Task: estimate the PBEsol result for Si: silicon with 1 N and 1 H added, and 3 Si removed, in charge state −2, structure e8b56b.
Answer: energy change from the start -1.07 eV

Q: What does PBEsol give for SiC: 4H-SiC with 3 C and 1 O added, and 2 Si removed, structure 8b4dd2?
A: The energy change from the start is -5.60 eV.

Q: What does DFT-r2SCAN give for HfO2: polar orthorhombic HfO2 with 1 N, 1 Zr and 3 H added, and 1 Hf and 1 O removed, in charge state +2, structure 52df18?
A: The energy change from the start is -0.25 eV.

Q: What does PBEsol give for GaAs: GaAs with 3 As added, in charge state −1, structure b91587?
A: The energy change from the start is -0.86 eV.

Q: What does PBEsol give for MoS2: monolayer MoS2 with 1 C and 1 H added, and 3 S removed, structure 4fae08?
A: The energy change from the start is 0.60 eV.

Task: estimate the PBEsol result for InAs: the InAs(110) surface with 1 O and 2 S added, structure 0f9a68.
Answer: energy change from the start 0.91 eV

Task: estimate the PBEsol result for SiO2: α-quartz with 1 C and 2 H added, in charge state +2, structure 4d03ad.
Answer: energy change from the start -0.28 eV

Q: What does PBEsol give for Al2O3: α-Al2O3 with 1 C, 1 Mg and 2 H added, and 2 Al removed, in charge state +2, structure dee7e5?
A: The energy change from the start is -0.36 eV.

Q: What does PBEsol give for WS2: monolayer WS2 with 1 O and 2 H added, and 2 W removed, structure f1dff8?
A: The energy change from the start is -1.65 eV.

Q: What does PBEsol give for Ge: germanium with 3 O added, structure 901823?
A: The energy change from the start is -4.38 eV.

Q: What does DFT-r2SCAN give for ZrO2: monoclinic ZrO2 with 1 C added and 3 O removed, in charge state −1, structure 8b4f9e?
A: The energy change from the start is -0.37 eV.

Task: estimate the PBEsol result for GaN: GaN with 1 C, 1 Ga and 1 O added, and 2 N removed, in charge state +1, structure 40de58.
Answer: energy change from the start 0.38 eV

Q: What does PBEsol give for InP: InP with 1 Be, 1 Mg and 2 H added, and 2 In removed, structure 5a214f?
A: The energy change from the start is -0.59 eV.

Task: estimate the PBEsol result for AlN: AlN with 5 N added, in charge state +2, structure 3a97b6.
Answer: energy change from the start -1.03 eV